Calculated properties

Calculations on ScInSeS (space group R3m) with r2SCAN meta-GGA yield a 11 component of the elastic stiffness tensor in Voigt notation of 78.9 GPa, a 12 component of the elastic stiffness tensor in Voigt notation of 20.6 GPa, a 13 component of the elastic stiffness tensor in Voigt notation of 10.0 GPa, a 33 component of the elastic stiffness tensor in Voigt notation of 51.5 GPa, a 44 component of the elastic stiffness tensor in Voigt notation of 11.9 GPa and a 14 component of the elastic stiffness tensor in Voigt notation of -1.0 GPa.